DFT results

We ran PW91 on w-BN (P63mc) (+3% shear strain between [1-100] and [0001]) and found that its calculated band gap E_g is 5.23 eV. As measured, unstrained BN (phase not stated) has a band gap of 6.4 eV (300 K, indirect).
When fluorite-type NbH2 (Fm-3m) (+1.2% uniaxial strain along [001]) is calculated with r²SCAN, the calculated band gap E_g is 0.00 eV.
We ran HSE06@PBE on CdAs2O6 (P-31m) (+2.25% uniaxial strain along [0001]) and found that its calculated band gap E_g is 3.86 eV.
We ran PBE0 on iron diphosphide (Pnnm) (lattice fixed to that of RuP2) and found that its calculated band gap E_g is 2.18 eV. In the lab, unstrained FeP2 (C18, Pnnm) shows a band gap of 0.4 eV.